* substitutional N at the O site in low-density amorphous InGaZnO$_4$ (ρ = 5.53 g/cm³), charge +1, as N bonded to an O, with O bonded to Zn at 2.12 Å, In at 2.16 Å, and N bonded to Ga at 1.91 Å, In at 2.14 Å, In at 2.26 Å: r2SCAN (remark: a learned potential made the glass) O-N bond length 1.507 Å, highest harmonic wavenumber of the defect's atoms, with the host held 816 cm-1, Bader charge of that O -0.84 e, Bader charge of that N -0.93 e
* Si0.5Ge0.5(100)-(2×1), with one H on each dimer atom, Br atom (bonded to Ge of the surface) of reacted Br2 (split into Br (on Ge) and Br (on Si)), coverage 0.82 per nm²: HSE06 ΔSCF on r²SCAN+rVV10 geometries (remark: not checked against measurements; one random arrangement of the alloy; other products may be lower) core-level Br 3d5/2 binding-energy shift (relative to Br bonded to Br in gaseous Br2) -3.93 eV
* HfSiO4 (I41/amd), Sn on Si's site: DD-RSH-CAM (remark: this charge state isn't settled) distance from the Sn atom to its nearest neighbour, O (charge -2) 2.03 Å, displacement of the Sn atom from the lattice site (charge -2) 0.59 Å
* InCl$_3$ on Si(100)-(2×1) with each dimer atom capped by a single Cl, molecularly adsorbed at 0.85 per nm²: r²SCAN+rVV10 deformation energy of the surface 0.04 eV, deformation energy of the adsorbate 0.05 eV, interaction energy of the deformed adsorbate and surface -0.61 eV, nonlocal dispersion term of the adsorption energy -0.27 eV, zero-point energy change on adsorption 0.01 eV, highest harmonic wavenumber of the adsorbate 381 cm-1
* an isolated pair of neutral Cr and Kr atoms, lowest electronic state found, head-on collision, by centre-of-mass energy: scalar-relativistic MP2 (remark: not checked against measurements; less sure, as one determinant describes the pair poorly) distance of closest approach (at 10 eV) 1.645 Å
* amorphous HfO$_2$ at zero adsorbate coverage, etch step *HfF + HF(g) → *HfF-F + H (on 1 O) (HF splitting its H-F bond; once the site has reacted with 1 HF), 1.19 nm² surface cell: transition-state theory on rev-vdW-DF2//r²SCAN+rVV10 (remark: not checked against measurements; one patch of a glass that a learned potential made) log10 of the rate of crossing the barrier in s⁻¹ (from the gas at 1 Torr, per free site, 25 °C) 4.4, log10 of the rate of crossing the barrier in s⁻¹ (from the gas at 1 Torr, per free site, 250 °C) 3.5, log10 of the rate of crossing the barrier in s⁻¹ (from the gas at 1 Torr, per free site, 600 °C) 3.2, log10 of the rate constant of crossing the barrier in s⁻¹ (from the adsorbed state, 25 °C) 6.6, log10 of the rate constant of crossing the barrier in s⁻¹ (from the adsorbed state, 250 °C) 8.9, log10 of the rate constant of crossing the barrier in s⁻¹ (from the adsorbed state, 600 °C) 10.1
* the aqueous reaction HF + Si(OH)2(SiH3)2 → SiF(OH)2(SiH3) + SiH4, undissociated molecules at 1 mol/L in pure water, no explicit solvent: ωB97M-V/C-PCM//B3LYP-D4 (remark: checked against only a few measurements) Gibbs energy of reaction at 25 °C -165.0 kJ/mol
* wurtzite GaN co-doped with Mg (8.33% of cation sites) and Ge (8.33% of cation sites), zero stress, one Ga$_{40}$Mg$_4$Ge$_4$N$_{48}$ special quasirandom structure (SQS), single-domain: r2SCAN (remark: not checked against measurements) elastic constant C11 344 GPa, elastic constant C12 127 GPa, elastic constant C13 92 GPa, elastic constant C33 370 GPa, elastic constant C44 93 GPa
* α-cristobalite SiO2(101) with 4.9 single silanols per nm², Si atom (in C4H12NO3Si; bonded to N and 2 C, and to O of the surface) of the adsorbed product of the step O-SiMe2(NMe2)* + O3 → O-SiMe2(NMeCH2-OOOH)* (earlier: SiMe2(NMe2)2 binds at O-H and loses NMe2 as HNMe2), coverage 0.61 per nm²: r²SCAN on r²SCAN+rVV10 geometries (remark: the product may have lower forms) Bader charge of Si (ground state) 2.97 e, Bader charge of Si (with the core hole, counting its charge) 2.47 e, adsorbate's gain of Bader electrons with the core hole (which overstates the charge transfer) 0.21
* carbon-depositing step CNH$_2$* → NH$_2$* + C* on mixed hafnium/nitrogen-terminated HfN(100): harmonic transition-state theory on r²SCAN+rVV10//rev-vdW-DF2 (remark: the same calculation in rev-vdW-DF2 missed its lab check on barriers; the program warned about an electronic state) log10 of the forward rate constant in s⁻¹ (200 °C) 8.5, log10 of the forward rate constant in s⁻¹ (300 °C) 9.3, log10 of the forward rate constant in s⁻¹ (400 °C) 10.0, log10 of the backward rate constant in s⁻¹ (300 °C, per site at unit coverages) -1.3
* bare θ-TaN(0001), ending in Ta, surface Ta atom (bonded to 6 N; 2.9 Å below the surface's top heavy atom; one of 12 alike): PBEsol ΔSCF on r²SCAN+rVV10 geometries (remark: its lab check passed, but had no case like this; its calibration, in a metal, may not carry over) core-level Ta 4f7/2 binding energy (from the Fermi level, calibrated to one measured line) 23.17 eV
* gaseous NH2OH, name: hydroxylamine: B2GP-PLYP-D3(BJ)//ωB97X-D3(BJ) vertical ionization energy 10.61 eV, adiabatic ionization energy 9.06 eV